Calculated properties

the gas-phase dissociation IrBr4 → IrBr3 + Br by CCSD(T)//ωB97X-D3(BJ) (remark: not checked against measurements; a ground state's spin is unsure) -> bond dissociation energy (BDE) at 0 K 1.75 eV
H atom loss from gaseous AsHBr2 to form AsBr2 by ωB97M-V//ωB97X-D3(BJ) (remark: not checked against measurements) -> bond dissociation energy (BDE) at 0 K 2.73 eV
the gas-phase dissociation TiCp(OH)2 → Ti(OH)2 + Cp by ωB97M-V//ωB97X-D3(BJ) (remark: not checked against measurements) -> bond dissociation energy (BDE) at 0 K 4.00 eV
the gas-phase dissociation In(C5Me5) → In + C5Me5 by PBE0-D3(BJ)//ωB97X-D3(BJ) (remark: not checked against measurements) -> bond dissociation energy (BDE) at 0 K 2.75 eV